DFT results

InGaZnO4 in a low-density amorphous state at 5.24 g/cm³, Ga atom (with a share of the trapped electrons; neighbours O at 1.88, 1.91 and 1.93 Å; nearest metal Ga at 2.67 Å; 1.6 Å from the defect) at an O vacancy (charge 0; the missing O was bonded to 2 Ga and 1 Zn; nearest metals Ga at 1.6 Å, Ga at 1.7 Å, Zn at 2.6 Å, Ga at 3.3 Å and Zn at 3.5 Å) by LAK ΔSCF on r²SCAN geometries (remark: not checked against measurements; a learned potential made the glass) => Ga 2p core-level shift (CLS) from the mean Ga binding energy in the pristine film -0.01 eV